DFT results

AcOBr (P4/nmm), (100) surface, 10.7 Å film | DFT-r2SCAN | E_surf: 0.72 J/m²
InVSe2 (P-6m2), (11-20) surface, 8.2 Å film | DFT-HSE06 (remark: doubtful: it includes the strain energy of another functional's geometry) | E_surf: 0.75 J/m²
BaSrIrGa(112̄0) slab (R3m), 8.7 Å thick film | DFT (LDA) (remark: doubtful: it includes the strain energy of another functional's geometry) | E_surf: 0.66 J/m²
VMnFeCo(110) slab (F4̄3m), 4.0 Å thick film | DFT-r2SCAN (remark: doubtful) | E_surf: 2.40 J/m²
Cu2In (Cmcm), (001) surface, 10.7 Å film | MACE-MPA-0 (machine-learned potential) | E_surf: 0.78 J/m²
NbPd(100) slab (C2/m), 13.6 Å thick film | DFT-HSE06 (remark: doubtful: it includes the strain energy of another functional's geometry) | E_surf: 1.94 J/m²
BaMg₂Si₂(100) slab (I4/mmm), 6.9 Å thick film | vdW-DF-cx (remark: doubtful: it includes the strain energy of another functional's geometry) | E_surf: 1.19 J/m²
Cd2SnSiP4 (I-4), (100) surface, 14.4 Å film | HISS (remark: doubtful: it includes the strain energy of another functional's geometry) | E_surf: 0.98 J/m²
CaRhSb₂(100) slab (P4/nmm), 8.6 Å thick film | PET-OMat-S (machine-learned potential) | E_surf: 0.55 J/m²
Ag₅Cu₄(100) slab (Fmm2), 7.8 Å thick film | HSE12 (remark: doubtful: it includes the strain energy of another functional's geometry) | E_surf: 0.99 J/m²
Mg4LaIr2 (P42/mnm), (100) surface, 8.4 Å film | DFT-PBEsol | E_surf: 1.35 J/m²
CoNiB(010) slab (Fdd2), 6.9 Å thick film | HSEsol (remark: doubtful: it includes the strain energy of another functional's geometry) | E_surf: 2.64 J/m²
MgZn₄S₃Te₂(112̄0) slab (R3m), 8.0 Å thick film | DFT-r2SCAN | E_surf: 0.22 J/m²
PtPd₆Au₂(001) slab (C2/m), 15.8 Å thick film | SCAN+rVV10 (remark: doubtful: it includes the strain energy of another functional's geometry) | E_surf: 1.90 J/m²
Ag2CdSiS2Se2 (Fmm2), (110) surface, 8.5 Å film | DFT-PBEsol | E_surf: 0.65 J/m²
Ta2N (P-31m), (11-20) surface, 10.5 Å film | DFT-PBEsol | E_surf: 3.52 J/m²